Calculated properties

Formula	Space group	System	Theory	Remark	Result
α-quartz silicon(IV) oxide	P3221	V(O)-V(Si) associate, net magnetization 0 μB (q = +2), 1 μB (q = +1), metastable geometry for q = +1	HSE06	one charge is never the lowest (negative U); an unsure charge correction; such values missed their lab check	luminescence band width at 0 K for capture of a hole by the defect with charge +1 0.70 eV
beta-gallium sesquioxide	-	V(Ga), 4-fold O-coordinated Ga site, mean distance 1.84 Å, total magnetic moment 2 μB for q = +1 and 1 μB for q = 0	HISS	the same atoms are lower as another defect; one charge is never the lowest (negative U); the host also self-traps holes; such values missed their lab check	luminescence band width at 0 K for capture of a hole by the defect with charge 0 0.56 eV
diamond cubic elemental silicon	Fd-3m	Mg(i), total magnetic moment 0 μB for q = +2 and 1 μB for q = +1	DD-r²SCAN	depends on the cell's size; such values missed their lab check	emission FWHM at 0 K for electron capture in charge state +2 0.03 eV; luminescence band width at 0 K for capture of a hole by the defect with charge +1 0.03 eV
monoclinic hafnium(IV) oxide	-	F(O)-V(O) associate, on O bonded to 3 Hf at 2.08 Å on average and O bonded to 3 Hf at 2.08 Å on average, magnetization 0 μB per cell at charge +3 and 1 μB per cell at charge +2	DD-r²SCAN	the pair isn't bound at some charges; the host also self-traps holes; such values missed their lab check	luminescence band width at 0 K for capture of a hole by the defect with charge +2 0.53 eV
β-Si3N4	P63/m	vacancy of N next to a vacancy of Si, on the N site with 3 Si neighbours at a mean 1.74 Å, net spin 1 μB at charge 0 and 0 μB at charge -1, in a metastable form at charge 0	HISS	such values missed their lab check	emission FWHM at 0 K for electron capture in charge state 0 0.71 eV
hexagonal La2O3	P-3m1	Zn on La's site, net spin 1 μB at charge -2 and 0 μB at charge -3	HISS	one charge is never the lowest (negative U); the host also self-traps holes; such values missed their lab check	luminescence band width at 0 K for capture of a hole by the defect with charge -3 0.48 eV
monoclinic zirconium(IV) oxide	-	Co(Zr), total magnetic moment 4 μB for q = -1 and 3 μB for q = -2	DD-r²SCAN	such values missed their lab check	emission FWHM at 0 K for electron capture in charge state -1 0.56 eV
α-aluminum(III) oxide	-	Rh(Al), total magnetic moment 0 μB for q = 0 and 1 μB for q = -1	HSE06	such values missed their lab check	emission FWHM at 0 K for electron capture in charge state 0 0.84 eV; luminescence band width at 0 K for capture of a hole by the defect with charge -1 0.78 eV
zinc-blende SiGe	F-43m	vacancy of Si next to interstitial F, an ordered alloy, net spin 1 μB at charge 0 and 2 μB at charge -1	HISS	the same atoms are lower as another defect; the spin is unsure; such values missed their lab check	emission FWHM at 0 K for electron capture in charge state 0 0.07 eV; luminescence band width at 0 K for capture of a hole by the defect with charge -1 0.10 eV
wurtzite GaN	P63mc	Ru on Ga's site, net spin 3 μB at charge 0 and 4 μB at charge -1, in a metastable form at charge 0	DD-r²SCAN	a lower electronic state was found; the spin is unsure; such values missed their lab check	luminescence band width at 0 K for capture of a hole by the defect with charge -1 0.34 eV
4H-SiC	P63mc	interstitial Mo, net spin 2 μB at charge +2 and 1 μB at charge +1	DD-r²SCAN	the spin is unsure; such values missed their lab check	emission FWHM at 0 K for electron capture in charge state +2 0.38 eV; luminescence band width at 0 K for capture of a hole by the defect with charge +1 0.37 eV
zincblende gallium monoarsenide	F-43m	Ir(i), total magnetic moment 1 μB for q = +2 and 2 μB for q = +1	HISS	the spin is unsure; such values missed their lab check	emission FWHM at 0 K for electron capture in charge state +2 0.11 eV
diamond-cubic germanium	Fd-3m	Ir(Ge), total magnetic moment 1 μB for q = 0 and 0 μB for q = -1	DD-r²SCAN	the spin is unsure; such values missed their lab check	luminescence band width at 0 K for capture of a hole by the defect with charge -1 0.10 eV